Calculated properties

With DFT-r2SCAN, we obtain for AuTe₂Cl (#8) an electronic density of states near the Fermi level (within about 0.2 eV) of 0.042 states/eV per atom.
Calculations on NaHg₅S₆ (#1) (far pair) with MS-PBEl (remark: doubtful: it includes the strain energy of another functional's geometry) yield a pair interaction energy (negative = attractive) of -0.521 eV.
Calculations on Hf8Au2SiGeC4 (Imm2) with PET-OMat-S (machine-learned potential) yield a ΔH_f of -0.80 eV/atom.
With BEEF-vdW, we obtain for the (010) surface of Mg2Cd3Se2Te3 (Cm) (6.7 Å film) (remark: doubtful: it includes the strain energy of another functional's geometry) a surface energy γ of 0.35 J m-2.